r²SCAN+rVV10 run on K3Cu2PuCl9 [C2/m] finished: magnetization = 0.12 T, spin polarization at EF = 100 %
r²SCAN+U run on V2CoNi2O8 [Cmce, No. 64] finished: magnetization = 0.58 T
r²SCAN run on Mg3Ni4Ga [I4/mmm] finished: magnetization = 0.13 T, spin polarization at EF = -15 %
r²SCAN run on Ga3Ni12Si [P4/mmm, No. 123] finished: magnetization = 0.22 T, spin polarization at EF = -65 %
r²SCAN+rVV10 run on AmI4 [P-1] finished: magnetization = 0.34 T, spin polarization at EF = 100 %
r²SCAN run on Ba3BiSc2O9 [P-3m1] finished: magnetization = 0.053 T, spin polarization at EF = -99 %
r²SCAN+rVV10 run on Ca4GeBr5 [C2/m, No. 12] finished: magnetization = 0.006 T, spin polarization at EF = -78 %
r²SCAN run on YGd2N3 [P-3m1, No. 164] finished: magnetization = 1.80 T
r²SCAN+rVV10 run on C7H10CuO10 [P-1, No. 2] finished: magnetization = 0.048 T
r²SCAN+U run on PuNiLa2O8 [P-1, No. 2] finished: magnetization = 0.14 T
r²SCAN run on NiPd2Pt6 [C2/m] finished: magnetization = 0.28 T, spin polarization at EF = -17 %
r²SCAN run on Cu2PtPd6 [P4_2/mnm, No. 136] finished: magnetization = 0.19 T, spin polarization at EF = -34 %